Within PBE+rVV10L, CRu₃Zr [Pm-3m] (under 4 GPa pressure) is found to have a lowest optical phonon frequency at Γ (imaginary shown as negative) of 166.3 cm^-1.
AlLa₂O₆Sc [P4/mmm] was studied in MACE-MPA-0 (machine-learned potential), where its lowest optical phonon frequency at Γ (imaginary shown as negative) equals -193.3 cm^-1.
GeSi [P3m1] (+2% biaxial strain parallel to (10-10)) was studied in Tersoff (force field), where its lowest optical phonon frequency at Γ (imaginary shown as negative) equals 103.4 cm^-1.
Se [P3121] (-3% biaxial strain in the (0001) plane) was studied in PBE+D3(BJ), where its lowest optical phonon frequency at Γ (imaginary shown as negative) equals 131.3 cm^-1.
Within MACE-MPA-0 (machine-learned potential), cubic perovskite AlO₃Y is found to have a lowest optical phonon frequency at Γ (imaginary shown as negative) of -47.14 cm^-1.
BInN₂ [P3m1] (keeping the GaBN₂ lattice) was studied in PET-OMAD-S (machine-learned potential), where its lowest optical phonon frequency at Γ (imaginary shown as negative) equals 135.8 cm^-1.
Within PET-OMAD-S (machine-learned potential), BrI₂PbRb [P4/mmm] is found to have a lowest optical phonon frequency at Γ (imaginary shown as negative) of -30.90 cm^-1.
AlAsGaN [P3m1] was studied in r2SCAN (remark: doubtful: differences from other cells or methods may come from unequal k-meshes, smearings or other settings), where its lowest optical phonon frequency at Γ (imaginary shown as negative) equals 90.64 cm^-1.
Ge₄NiPt₃Ti₄ [R3m] was studied in PET-OMat-S (machine-learned potential), where its lowest optical phonon frequency at Γ (imaginary shown as negative) equals 53.23 cm^-1.
Within PBE+D3(BJ), HfSSe [P3m1] is found to have a lowest optical phonon frequency at Γ (imaginary shown as negative) of 108.4 cm^-1 and an average high-frequency dielectric constant of 11.01. Experimentally, HfSSe (CdI2 type, P-3m1) has an electronic permittivity of 9.8 (in the basal plane, 298 K, infrared reflectance).
A 2D sheet of HfO₄Zr (+1% in-plane uniaxial strain perpendicular to the shortest lattice vector) was studied in PBEsol, where its lowest optical phonon frequency at Γ (imaginary shown as negative) equals 70.79 cm^-1.
ZrSiCSn [P3m1] was studied in MACE-MPA-0 (machine-learned potential), where its lowest optical phonon frequency at Γ (imaginary shown as negative) equals -54.85 cm^-1.
Cu₃Rh [R-3m] was studied in MACE-MPA-0 (machine-learned potential), where its lowest optical phonon frequency at Γ (imaginary shown as negative) equals 77.00 cm^-1.
AgCuN [P-6m2] was studied in LDA, where its lowest optical phonon frequency at Γ (imaginary shown as negative) equals 101.9 cm^-1.
Within SevenNet-0+D3(BJ) (machine-learned potential), O₄SiTi [F-43m] is found to have a lowest optical phonon frequency at Γ (imaginary shown as negative) of -49.61 cm^-1.
Within PBE, cubic Ag2O [Pn-3m] (+1.6% uniaxial strain along [110]) is found to have a lowest optical phonon frequency at Γ (imaginary shown as negative) of 44.50 cm^-1.
A 2D sheet of MoS₂ (uniaxial Δa/a0 = +3%, with a the shortest lattice vector) was studied in PBEsol, where its lowest optical phonon frequency at Γ (imaginary shown as negative) equals 280.6 cm^-1.
Within SCAN, a 2D sheet of GeSSe (isotropic in-plane strain of +3%) is found to have a lowest optical phonon frequency at Γ (imaginary shown as negative) of 131.6 cm^-1.
CdMgSSe [R3m] (uniaxial [0001] strain of -1.2%) was studied in PBEsol, where its lowest optical phonon frequency at Γ (imaginary shown as negative) equals 45.66 cm^-1.
Within PBE, Cd₃Se₂Te₂Zn [P3m1] is found to have a lowest optical phonon frequency at Γ (imaginary shown as negative) of 23.84 cm^-1.
MgLaLuGe2 [Cmmm] was studied in SevenNet-l3i5 (machine-learned potential), where its lowest optical phonon frequency at Γ (imaginary shown as negative) equals 54.52 cm^-1.
Within MACE-MPA-0 (machine-learned potential), CdPd₅Se [P4/mmm] is found to have a lowest optical phonon frequency at Γ (imaginary shown as negative) of 78.65 cm^-1.
HfO₅W [I4mm] was studied in PET-OMAD-S+D3(BJ) (machine-learned potential), where its lowest optical phonon frequency at Γ (imaginary shown as negative) equals -175.2 cm^-1.
Al₂GaInP₄ [R3m] ((0001) biaxial strain, ε∥ = -3%, ε⊥ = 0) was studied in PBEsol, where its lowest optical phonon frequency at Γ (imaginary shown as negative) equals 46.43 cm^-1.
Within PET-OMAD-S (machine-learned potential), In₂N₅Sc₃ [C2/m] is found to have a lowest optical phonon frequency at Γ (imaginary shown as negative) of 147.4 cm^-1.
Within PBE, Na3MgYSe4 [P-43m] is found to have a lowest optical phonon frequency at Γ (imaginary shown as negative) of 34.25 cm^-1.
AuGaO₃ [C2/c] was studied in SevenNet-0 (machine-learned potential), where its lowest optical phonon frequency at Γ (imaginary shown as negative) equals -34.87 cm^-1.
Hg₂La [P6/mmm] (-3% biaxial strain parallel to (0001)) was studied in PBE, where its lowest optical phonon frequency at Γ (imaginary shown as negative) equals 39.49 cm^-1.
PbZrO3 [Amm2] (-0.75% uniaxial strain along [010]) was studied in PBEsol, where its lowest optical phonon frequency at Γ (imaginary shown as negative) equals -69.29 cm^-1.
TiAsCl [P3m1] (+0.5% biaxial strain in the (0001) plane) was studied in PBE+D3(BJ), where its lowest optical phonon frequency at Γ (imaginary shown as negative) equals 139.9 cm^-1.
Within LDA, 1T-PtSe₂ [P-3m1] (under 1 GPa pressure) is found to have a lowest optical phonon frequency at Γ (imaginary shown as negative) of 165.3 cm^-1.
Al2PAs [R3m] was studied in PET-OMAD-S (machine-learned potential), where its lowest optical phonon frequency at Γ (imaginary shown as negative) equals 79.69 cm^-1.